With r2SCAN, we obtain for the (101) surface of Zr35TiNi11BiN12 (Pmm2) (no spin) a surface energy σ of 1.68 J/m^2. With r2SCAN, we obtain for rhombohedral SrNdAlGeO6 (02-21) (R3) a surface energy σ of 1.35 J/m^2. Calculations on monoclinic LiCa7Cu8O16 (102) (Cm) with r2SCAN yield a surface energy σ of 1.13 J/m^2. Calculations on the (211) surface of MgPt3 (Pm-3m) with PBEsol yield a surface energy σ of 2.02 J/m^2. With r2SCAN+rVV10, we obtain for monoclinic Sr9Bi2Te6 (12-1) (P21/c) (remark: perhaps lowered by a distortion) a surface energy σ of 0.61 J/m^2. Calculations on the (100) surface of Ba2HfSnO6 (P4/mmm) with r2SCAN yield a surface energy σ of 1.22 J/m^2. With r2SCAN, we obtain for rhombohedral Zr2CrAl3 (02-21) (R-3m) a surface energy σ of 1.76 J/m^2. Calculations on monoclinic LaBiSe3 (001) (P21/m) with r2SCAN+D4 yield a surface energy σ of 0.38 J/m^2. Calculations on orthorhombic Ac3GeSe2 (103) (Immm) with r2SCAN yield a surface energy σ of 0.60 J/m^2. Calculations on trigonal MgTiTa2N4 (10-11) (P-3m1) with r2SCAN yield a surface energy σ of 2.51 J/m^2. Calculations on rhombohedral Cd2TeSe (11-20) (R3m) with r2SCAN yield a surface energy σ of 0.27 J/m^2. With r2SCAN, we obtain for cubic Ti3Os2SnO (210) (Fd-3m) a surface energy σ of 1.81 J/m^2. With r2SCAN, we obtain for cubic PtBe (100) (P213) a surface energy σ of 1.86 J/m^2. Calculations on hexagonal Li2Ca6NiCu3As6 (11-22) (P-62m) (treated as non-magnetic) with r2SCAN+rVV10 yield a surface energy σ of 1.05 J/m^2. Calculations on the (01-13) surface of Zr9O2N4 (P-3c1) with r2SCAN yield a surface energy σ of 2.07 J/m^2. Calculations on the (001) surface of NbAs (Pmmn) with r2SCAN yield a surface energy σ of 0.94 J/m^2. With PBEsol, we obtain for hexagonal ThRuInH2 (11-23) (P63/mmc) a surface energy σ of 1.13 J/m^2. With r2SCAN, we obtain for orthorhombic BaCu6Si2 (131) (Cmcm) a surface energy σ of 1.14 J/m^2. With r2SCAN+rVV10, we obtain for the (01-12) surface of AuAlS2 (R-3m) a surface energy σ of 0.55 J/m^2. With r2SCAN, we obtain for hexagonal NbNi6Al (20-21) (P63/mmc) (treated as non-magnetic) a surface energy σ of 2.48 J/m^2. Calculations on zinc blende ZnS (110) (F-43m) with r2SCAN yield a surface energy σ of 0.55 J/m^2. Calculations on rhombohedral ThHfN2 (10-17) (R-3m) with r2SCAN yield a surface energy σ of 1.69 J/m^2. With r2SCAN, we obtain for the (110) surface of zinc-blende GeSi (F-43m) a surface energy σ of 1.44 J/m^2. Calculations on orthorhombic Ta7N9 (011) (Immm) with r2SCAN yield a surface energy σ of 1.57 J/m^2. With r2SCAN, we obtain for the (10-11) surface of Ca6MnN5 (P63/mcm) (remark: may be polar) a surface energy σ of 1.09 J/m^2. Calculations on cubic Tl4BrCl3 (310) (Im-3m) with r2SCAN+rVV10 (remark: perhaps lowered by a distortion) yield a surface energy σ of 0.35 J/m^2. Calculations on orthorhombic SrMg2AlN3 (111) (Pnnm) with r2SCAN (remark: may be polar) yield a surface energy σ of 1.31 J/m^2. With r2SCAN+U+rVV10, we obtain for monoclinic CuS2O7 (110) (C2/c) a surface energy σ of 0.23 J/m^2. With r2SCAN, we obtain for the (20-1) surface of CaAl3SiN5 (P21) a surface energy σ of 1.89 J/m^2. Calculations on orthorhombic CsGaRhRuO6 (001) (C2221) with r2SCAN+rVV10 (remark: may be polar) yield a surface energy σ of 0.71 J/m^2. With r2SCAN, we obtain for the (100) surface of AgHfSbSe4 (P4122) a surface energy σ of 0.27 J/m^2. Calculations on tetragonal TiAl2Ge (112) (I4/mmm) with LDA yield a surface energy σ of 1.26 J/m^2.